Computed values

According to r2SCAN+rVV10, Ba2SnGeTe5 (Cmc21) has a main component V_zz of the EFG tensor at Sn of -6.17 ×10²¹ V/m², a quadrupole asymmetry parameter for tin of 0.17, a main component V_zz of the EFG tensor at Ge of -3.99 ×10²¹ V/m², a quadrupole asymmetry parameter for germanium of 0.70, a size of the Ge NMR quadrupolar coupling C_Q of 18.9 MHz and a highest-frequency Ge NQR line of 3.02 MHz.

According to r2SCAN, CaY2Se3 (Immm) has a main component V_zz of the EFG tensor at Ca of -0.42 ×10²¹ V/m², a quadrupole asymmetry parameter for calcium of 0.01, a size of the Ca NMR quadrupolar coupling C_Q of 0.410 MHz, a highest-frequency Ca NQR line of 0.088 MHz, a main component V_zz of the EFG tensor at Y of 0.63 ×10²¹ V/m² and a quadrupole asymmetry parameter for yttrium of 0.51.